Compound  Space group  Case  Theory  Remark  Result
clean (10$\bar{1}$0)-oriented GaN surface  -  F atom (bonded to Ga of the surface; F-surface Ga 1.74 Å) of reacted NF3 (split into N2 (with N from the slab, on Ga) and 3 × F (on Ga)), coverage 1.01 per nm²  r2SCAN on r2SCAN+rVV10 geometries  other products may be lower  F Bader charge (ground state) -0.72 e; net Bader charge of the core-ionized fluorine atom, core-hole charge included 0.03 e; adsorbate Bader electron gain in the core-hole state (overstates charge transfer) 0.29
acetylacetone (enol) adsorbed on graphite(0001)  -  coverage 0.77 per nm², intact  RPBE-D3//r2SCAN+rVV10  -  electronic adsorption energy ΔE$_{ads}$, exothermic negative -0.54 eV
α-cristobalite SiO2(101) with 4.9 single silanols per nm²  -  reaction Si-O-H* + Zr(NMe2)4 → Si-O-Zr(NMe2)3* + HNMe2 (next cycle's ligand exchange; following O-H* + SiCl4 → O-SiCl3* + HCl and then O-SiCl3* + H2O → O-SiCl2(OH)* + HCl and then O-SiCl2(OH)* + H2O → O-SiCl(OH)2* + HCl and then O-SiCl(OH)2* + H2O → O-Si(OH)3* + HCl; the grafted Si is bonded to one O of the surface), 1.63 nm² cell  r2SCAN+rVV10  -  reaction-induced change in the cell's outward surface dipole, with any gaseous byproduct removed, relative to the surface before the step 0.08 e Å
Co(CO)$_3$(NO)* → Co(CO)$_2$(NO)* + CO* on Cl-precovered (6.8 nm⁻²) Co/Si-terminated CoSi(100)  -  1.17 nm² cell  optB88-vdW//rev-vdW-DF2  the same calculation in rev-vdW-DF2 missed its lab check on clean surfaces' barriers; the surface itself rearranges; the layer rearranges into a higher form than its reference, and a lower one may exist  apparent activation energy relative to the gas-phase reactant -0.28 eV
gas-phase dissociation SeCl(OSiMe3) → SeCl + OSiMe3  -  -  CCSD(T)//ωB97X-D3(BJ)  not checked against measurements  bond dissociation energy at 0 K 2.94 eV
(111) surface of iridium with 25% of its fcc hollows occupied by oxygen in a 2×2 superstructure  -  surface Ir atom (bonded to 9 Ir, and to Mo of the adsorbate; 1.3 Å below the adsorbate-free surface's top heavy atom) beside reacted MoCl5 (split into Cl4Mo (on Ir and O) and Cl (on Ir)), coverage 0.98 per nm²  r2SCAN ΔSCF on r2SCAN+rVV10 geometries  its lab check passed, but had no case like this; other products may be lower  Ir 4f7/2 binding energy (referenced to the Fermi level, calibrated to one measured line) 60.64 eV; Ir 4f7/2 core-level shift with respect to the substrate line -0.17 eV; ΔBE_initial(Ir 4f7/2) vs. substrate peak -0.28 eV; final-state (screening) contribution to the Ir 4f7/2 binding energy shift from the substrate line 0.11 eV
Si  Fd$\bar{3}$m  interstitial S at the 90° Shockley partial, Burgers vector 1/6⟨112⟩, line along ⟨110⟩, glide plane (111), core structure: glide set, with the single-period reconstruction, one defect per 15.4 Å of line  dielectric-dependent r2SCAN hybrid on r2SCAN geometries  the same calculation in r2SCAN missed its lab check  defect–dislocation binding energy for q = 0, positive for attraction 1.71 eV
hexagonal La$_2$O$_3$  -  Hf-for-La substitution neighboring a Si-for-La substitution (HfLa–SiLa), charge +2  r2SCAN meta-GGA  -  Bader charge of one O atom 3.8 Å from the defect center -1.39 e; Bader charge of one O atom 4.4 Å from the defect center -1.38 e; La Bader charge (mean of 2 atoms, 5.0 Å from defect centre) 2.10 e
(0001)-oriented AlN with three-quarters of a monolayer of fluorine atoms, referenced to the topmost aluminum layer  -  Ga atom (in C2H6Ga; bonded to 2 C, and to 2 F of the surface) of reacted GaMe3 (split into C2H6Ga (on Al and F) and CH3 (on Al)), coverage 1.00 per nm²  r2SCAN+rVV10  the slab has an unscreened polarization field; other products may be lower  shortest Ga-C bond distance 1.91 Å; longest Ga–C bond length 1.96 Å; min. Ga-F bond length (to surface) 1.99 Å; longest Ga–F(surf) bond length 2.00 Å; height above the topmost non-hydrogen atom of the adsorbate-free surface 1.2 Å
tetragonal SrTiO$_3$  I4/mcm  Pd-for-Ti substitution (PdTi), charge -1, spin 1/2, about C1 symmetry, nucleus: O with 1 Ti at 1.93 Å, 1 Pd at 2.00 Å and 4 Sr at 2.65 to 2.83 Å, 2.0 Å from the atom with the most spin  PBEsol on HSE06 geometries  some of the distortion may be the host's own  ¹⁷O isotropic hyperfine coupling constant -17.8 MHz; electron–nuclear dipolar coupling constant T for ¹⁷O (A∥ = A$_{iso}$ + 2T) -4.18 MHz; C$_Q$(¹⁷O) -5.62 MHz; integrated spin magnetization in the atom's Voronoi volume 0.024 electrons
hydroxyl-terminated alpha-Al$_2$O$_3$(0001) with 5.1 terminal and 5.1 bridging OH groups per square nanometer  -  C atom (in C6H8N, which has no bond to the surface; bonded to H and 2 C; one of 5 alike) of reacted aniline (turned into C6H8N (with H from the slab, with no bond to the surface)), coverage 0.73 per nm²  HSE06 ΔSCF on r2SCAN+rVV10 geometries  other products may be lower  binding energy E$_b$ of the carbon 1s level with respect to the vacuum level of the surface without adsorbates (calibrated to one measured line) 291.36 eV
amorphous In-Ga oxide (In:Ga = 1:5)  -  O atom (bonded to 3 Ga; 2.88 Å from the defect) at an O vacancy holding two H (charge 0; as two H on metals; the missing O was bonded to 1 In and 2 Ga; nearest metals Ga at 2.0 Å, In at 2.0 Å, Ga at 2.4 Å, Ga at 3.0 Å and Ga at 3.2 Å)  LAK on r2SCAN geometries  such values missed their lab check; a learned potential made the glass  ¹⁷O C_Q 3.80 MHz
hafnon (HfSiO$_4$)  -  B-for-Si substitution neighboring a H interstitial (B$_\text{Si}$–H$_\text{i}$), charge +1, spin 1/2, about C1 symmetry, nucleus: O with 1 Si at 1.63 Å and 2 Hf at 2.09 to 2.33 Å, 2.87 Å from the atom with the most spin  HSE06 hybrid DFT  -  ¹⁷O isotropic hyperfine coupling constant -3.51 MHz; electron–nuclear dipolar coupling constant T for ¹⁷O (A∥ = A$_{iso}$ + 2T) -3.28 MHz; integrated spin magnetization in the atom's Voronoi volume 0.017 electrons; s-projected spin magnetization within the atom's PAW sphere 0.001 electrons; atomic p spin population ρ$_p$ (PAW sphere) 0.015 electrons
self-trapped holes (a peroxide at charge +2) in amorphous InGaZnO4 of low density (5.53 g/cm³)  -  on atoms within a few Å of an O site at the top of the valence band, originally bonded to Ga at 1.95 Å, Zn at 1.97 Å, Zn at 2.04 Å, Zn at 2.08 Å  HSE06 (relaxed in HSE06)  a learned potential made the glass; not checked against measurements, and a related check on crystals missed; one site in one model  (+2/0) thermodynamic transition level below the conduction band edge 1.34 eV; (+2/0) thermodynamic transition level above the valence band edge 1.14 eV
4H-SiC  -  Ga-for-Si substitution neighboring a S-for-C substitution (GaSi–SC), 4H polytype, charge 0, spin 1/2, on the hexagonal site of C and the hexagonal site of Si, about C1 symmetry, nucleus: S with 3 Si at 2.16 to 2.19 Å and 1 Ga at 2.28 Å, part of the defect, 2.19 Å from the atom with the most spin  PBEsol on HSE06 geometries  may not be the lowest state of this charge; the cell is far too small for this state; sensitive to the k-mesh; the isotropic part lacks core polarization  ³³S Fermi contact hyperfine coupling 56.5 MHz; uniaxial hyperfine constant (A∥ − a)/2 of sulfur-33 1.28 MHz
thermal ALD of Al$_3$Ta on Al-terminated Al$_3$Ta(110) using TaBr$_5$, Al(CH$_3$)$_3$ and H$_2$ in sequence  -  doses: 10 Pa for 2 s then 100 Pa for 10 s then 100 Pa for 10 s, with 5 s purges  a mean-field microkinetic model on RPBE//rev-vdW-DF2 (worse than guessing on published processes)  this model missed its lab check; saturation is unsure, as dense layers rebuild the surface; growth, off the film's composition; the amount may depend on the film's assumed reach; the co-reactant alone keeps depositing its own metal  net Al loading per cycle at T = 300 °C 0.24 atoms/nm²; net Ta loading per cycle at T = 300 °C 0.89 atoms/nm²
Ge(110), with one H on each top Ge atom  -  etch step (*Ge)(*GeH)2Ge• + SF4(g) → (*Ge)(*GeH)2GeF + SF3(g) (the dangling bond taking F from SF4), 1.36 nm² cell  HSE06-D3(BJ)//r2SCAN+rVV10 with a ωB97M-V cluster correction  r2SCAN+rVV10 missed its lab check on barriers; semilocal DFT tends to lower or remove radicals' barriers  E$_a$ (from the adsorbed state) 0.51 eV; transition-state energy relative to the separated reactants 0.36 eV; max(E$_{later}$ − E$_{earlier}$) over all pairs of states on the reaction pathway, desorption included 0.51 eV
amorphous phase of In-Ga-Zn-O with 2:1:3 cation stoichiometry  -  In atom (neighbours O at 2.05, 2.11, 2.13, 2.18 and 2.23 Å; nearest metal Zn at 3.22 Å; 2.33 Å from the defect) at an O vacancy (charge +2; the missing O was bonded to 3 In and 1 Ga; nearest metals In at 2.2 Å, In at 2.3 Å, In at 2.5 Å, Ga at 2.6 Å and Ga at 3.1 Å)  r2SCAN meta-GGA  such values missed their lab check, which had only other elements; a learned potential made the glass  ¹¹⁵In C_Q 188 MHz; quadrupolar asymmetry 0.35
the gas-phase ligand exchange Ta(CH3)3I2 + Al(CH3)3 → Ta(CH3)4I + Al(CH3)2I  -  -  transition-state theory with Eckart tunneling on ωB97M-V//ωB97X-D3(BJ)  not checked against measurements; a lower saddle may exist; overstated, as the saddle lies below the reactants  log10(k$_∞$/cm³ molecule⁻¹ s⁻¹) at 100 °C -14.3; log10(k$_∞$/cm³ molecule⁻¹ s⁻¹) at 200 °C -14.5; log10(k$_∞$/cm³ molecule⁻¹ s⁻¹) at 300 °C -14.5; log10(k$_∞$/cm³ molecule⁻¹ s⁻¹) at 400 °C -14.5
bixbyite In2O3  Ia-3  Zn on In's site next to Zn on In's site, charge -1, spin 1/2, on the In site with 6 O at a mean 2.18 Å and the In site with 6 O at a mean 2.19 Å, about C1 symmetry, nucleus: In with 6 O at 2.15 to 2.26 Å, 4.06 Å from the atom with the most spin  DD-PBE0 on HSE06 geometries  this charge is never the stable one; the isotropic part lacks core polarization  indium-115 isotropic HFC constant -43.6 MHz; axial hyperfine parameter b for indium-115 (with A∥ = a + 2b) 0.88 MHz
the reaction Ru(CH3)Cp(CO)2* + O* → Ru(cyclo[CCHCHCHCH])(CH3)(CO)2* + OH* on Ru(0001) precovered with 10.1 O per nm²  -  1.59 nm² cell  RPBE//rev-vdW-DF2  the clean surface's cell may differ in width; it binds differently on the clean surface  TS energy shift, covered minus clean surface, gas-referenced 1.58 eV
Cl loss from SiH$_2$Cl$_2$* to give SiH$_2$Cl* and Cl* on the Si-terminated (110) facet of Mo$_3$Si already carrying 17.7 Mo adatoms per nm²  -  1.35 nm² cell  RPBE//rev-vdW-DF2  a reactant or product has no intact minimum; further bonds break past the saddle  apparent activation energy relative to the gas-phase reactant -0.19 eV
amorphous Ga-Zn oxide (Ga:Zn = 1:1)  -  Ga atom (bonded to 4 O; 3.29 Å from the defect) at interstitial H (charge -1; as H on metal; nearest metals Zn at 1.6 Å, Zn at 2.2 Å, Zn at 2.4 Å, Zn at 2.8 Å and Ga at 2.8 Å)  LAK on r2SCAN geometries  such values missed their lab check; a learned potential made the glass; usually not the lowest form at this charge; includes a lasting rearrangement of the glass  ⁷¹Ga quadrupole coupling constant (C_Q) -17.0 MHz
loss of one Br atom from adsorbed BBr$_2$ to the W(110) surface, leaving BBr* and Br*  -  -  rev-vdW-DF2  this method missed its lab check  activation energy (E$_a$) relative to the adsorbed reactant state 0.00 eV